Computed values

Formula, Space group, Case, Functional, Result
orthorhombic TaWMo4CuIr, No. 25, +1% biaxial strain in the (010) plane, HISS, calculated electronic band gap 0.00 eV
rhombohedral Fe5Cu3, No. 166, -, GGA-PBEsol, formation enthalpy 0.17 eV per atom